Ag in Fm-3m, in tension along [100], other stresses relaxed by r2SCAN (remark: past the first instability in r2SCAN) → length of the most stretched Ag–Ag bond at 12.5% tensile strain 3.037 Å, length of the most stretched Ag–Ag bond at 15% tensile strain 3.070 Å, length of the most stretched Ag–Ag bond at 17.5% tensile strain 3.104 Å, length of the most stretched Ag–Ag bond at 20% tensile strain 3.139 Å, length of the most stretched Ag–Ag bond at 22.5% tensile strain 3.176 Å, length of the most stretched Ag–Ag bond at 25% tensile strain 3.213 Å